Task: estimate the DFT-PBEsol result for cubic Cu6AsN (space group Fm-3m, #225).
Answer: max. Γ phonon freq. (computed cell) 632.2 cm^-1

Q: What does DFT-HSE06 give for LiCuGa2SeS3 (space group Cm)?
A: The max. Γ phonon freq. (computed cell) is 407.8 cm^-1 and the formation energy referenced to the I-42m phases of LiCuGa2Se4 and LiCuGa2S4 is 3.995 meV atom⁻¹.

Task: estimate the r²SCAN+D3(BJ) result for trigonal Ti3SeS5 (space group P31m, #157).
Answer: max. Γ phonon freq. (computed cell) 373.4 cm^-1 and formation energy referenced to the P-3m1 phases of TiSe2 and TiS2 0.859 meV atom⁻¹

Q: What does DFT-r2SCAN give for monoclinic Pb5SnS6 (space group C2/m, #12)?
A: The max. Γ phonon freq. (computed cell) is 235.5 cm^-1.

Task: estimate the DFT-r2SCAN result for GaSb-I.
Answer: max. Γ phonon freq. (computed cell) 223.4 cm^-1

Q: What does PET-OMAD-S (machine-learned potential) give for AuCu4In3 (space group Pmm2)?
A: The max. Γ phonon freq. (computed cell) is 256.9 cm^-1.

Q: What does DFT-PBEsol give for monoclinic CdSe (space group C2/m, #12)?
A: The max. Γ phonon freq. (computed cell) is 159.1 cm^-1.

Q: What does MACE-MPA-0 (machine-learned potential) give for tetragonal LiScAgGa (space group I-4m2, #119)?
A: The max. Γ phonon freq. (computed cell) is 372.6 cm^-1.

Task: estimate the DFT-PBEsol result for tetragonal CsRbZnTe (space group I-4m2, #119).
Answer: max. Γ phonon freq. (computed cell) 82.99 cm^-1

Q: What does DFT-r2SCAN give for rhombohedral MgHfO3 (space group R3c, #161)?
A: The max. Γ phonon freq. (computed cell) is 762.1 cm^-1.

Task: estimate the DFT-r2SCAN result for tetragonal ordered NaCl0.5I0.5 (space group I-42d, #122).
Answer: max. Γ phonon freq. (computed cell) 206.0 cm^-1

Q: What does SevenNet-l3i5 (machine-learned potential) give for tetragonal ordered Al0.5In0.5O (space group I4mm, #107)?
A: The max. Γ phonon freq. (computed cell) is 605.4 cm^-1 and the formation energy referenced to the I4/mmm phases of InO and AlO is -74.03 meV atom⁻¹.